(100) YFePdSi$_{2}$ surface in #119, 11.8 Å thick film by LDA -> net moment 0.07 μB/atom
ordered SnPtS$_{0.5}$Se$_{3.5}$ in #1 by GW (G0W0 from r2SCAN) -> theoretical widest gap near the Fermi level 1.151 eV, theoretical gap between filled and empty levels 1.151 eV
NiPtBi2O8 in P2/m, Sb substituting for Bi, 1 in 4 by PBEsol -> density of states within about 0.4 eV of the Fermi level 0.340 states/eV per atom, spin polarisation near the Fermi level -7.69 %, net spin moment of the cell 2.572 μB, largest spin moment on one atom 0.961 μB
VTa$_{3}$NbC$_{5}$ in #160, substitutional Mo impurity at the Ta site (site 3 of 3), dopant: Mo, 16.7% by optB88-vdW -> density of states within about 0.4 eV of the Fermi level 0.418 states/eV per atom
tetradymite-type Bi$_{2}$Te$_{2}$Se in #166, substitutional Re impurity at the Bi site, site fraction 1/14 by mBEEF (remark: doubtful: it includes the strain energy of another functional's geometry) -> substitution energy 2.55 eV
Ca$_{2}$Ru$_{3}$O$_{8}$ in #12, neutral Ca-site vacancy, 26-atom supercell by PBEsol -> density of states within about 0.4 eV of the Fermi level 0.596 states/eV per atom, spin polarisation near the Fermi level -10.94 %, net spin moment of the cell 1.887 μB, largest spin moment on one atom 0.586 μB
4Hb-TaS2 in P63/mmc, V substituting for Ta (site 1 of 2), 1 in 12 by HSE06+D3(BJ) (remark: doubtful: the cells may be in different spin or electronic states, so their differences needn't come from the stated change) -> density of states within about 0.4 eV of the Fermi level 0.290 states/eV per atom, spin polarisation near the Fermi level -21.05 %, net spin moment of the cell 6.907 μB
InAl$_{2}$P$_{2}$Sb in #8 by PBEsol -> energy of formation -0.30 eV/atom
copper selenophosphate in #31, substitutional Sc impurity at the Cu site (site 1 of 2), site fraction 1/12 by r2SCAN -> lattice constant a 7.856 Å, lattice constant b 6.640 Å, lattice constant c 6.357 Å, mean distance from the doped site to its 4 nearest neighbours 2.634 Å, change in volume per atom 1.563 %
(110) Ta$_{3}$Mo$_{2}$Fe surface in #123, 6.7 Å thick film by r2SCAN -> theoretical band gap 0.00 eV
CoNi$_{5}$ in #65, substitutional Pd impurity at the Ni site (site 2 of 3), site fraction 1/30 by r2SCAN -> density of states within about 0.4 eV of the Fermi level 1.046 states/eV per atom, spin polarisation near the Fermi level -74.71 %, net spin moment of the cell 33.31 μB, largest spin moment on one atom 2.025 μB
VWN$_{2}$ in #156, neutral W-site vacancy (site 3 of 3), 48-atom supercell by r2SCAN -> mean outward shift of the defect site's first shell of neighbours 0.036 Å, largest shift of a host atom 0.120 Å
Ta5Nb3N8 in Amm2 by OFR2 (remark: doubtful: it includes the strain energy of another functional's geometry) -> energy of formation -1.33 eV/atom
ordered Cd$_{0.5}$Hg$_{0.5}$Se$_{0.5}$Te$_{0.5}$ in #3 by BEEF-vdW -> theoretical widest gap near the Fermi level 0.255 eV, theoretical gap between filled and empty levels 0.255 eV
LiBi$_{3}$O$_{4}$At$_{2}$ in #38 by HSE06 -> theoretical band gap 1.79 eV
(11$\bar{2}$0) RhNi$_{2}$Te$_{6}$ surface in #162, 13.4 Å thick film by PBEsol -> work function 4.80 eV
YAlSi in I41md, neutral Ar interstitial, 30-atom cell by PBEsol -> density of states within about 0.4 eV of the Fermi level 0.332 states/eV per atom
Rh8CoNi in P2/m by PBEsol+SOC -> density of states within about 0.4 eV of the Fermi level 1.383 states/eV per atom, largest spin moment on one atom 1.730 μB, largest orbital moment on one atom, in size 0.084 μB, energy of mixing from Rh4Co and Rh4Ni in the R-3m structure 0.331 meV/atom
Ni$_{2}$AuIn$_{4}$ in #166 by PBEsol -> lowest optical phonon at the zone centre (negative if imaginary) 74.89 cm⁻¹
Pd$_{3}$Te$_{4}$ in #12, substitutional I impurity at the Te site (4-fold site), site fraction 1/16 by r2SCAN -> lattice constant a 13.32 Å, lattice constant b 4.164 Å, lattice constant c 7.042 Å, mean distance from the doped site to its 4 nearest neighbours 2.897 Å, change in volume per atom 0.959 %
LiLaGe$_{2}$ in #62, neutral Ge-site vacancy (4-fold site), 32-atom supercell by r2SCAN -> mean outward shift of the defect site's first shell of neighbours -0.128 Å, largest shift of a host atom 0.292 Å
Y$_{5}$InTe$_{4}$ in #87 by HSE06 -> theoretical band gap 0.00 eV
BaNiCu$_{2}$ in #166, substitutional Fe impurity at the Cu site, site fraction 1/16 by PBEsol -> density of states within about 0.4 eV of the Fermi level 0.648 states/eV per atom, spin polarisation near the Fermi level -8.43 %, net spin moment of the cell 2.851 μB, largest spin moment on one atom 2.463 μB
AgCuGa$_{4}$ in #123 by HSE06 (remark: doubtful: it includes the strain energy of another functional's geometry) -> energy of formation -0.01 eV/atom